Calculated properties

According to PBEsol on HSE06 geometries, In on Hf's site in monoclinic HfO2 (P21/c) (charge 0, spin 1/2, about C1 symmetry, nucleus: Hf with 7 O at 2.07 to 2.18 Å, 2.07 Å from the atom with the most spin) (remark: a lower, rearranged state exists; the isotropic part lacks core polarization) has an isotropic ¹⁷⁷Hf hyperfine coupling a of -16.8 MHz and an axial ¹⁷⁷Hf hyperfine coupling b (A∥ = a + 2b) of 0.48 MHz.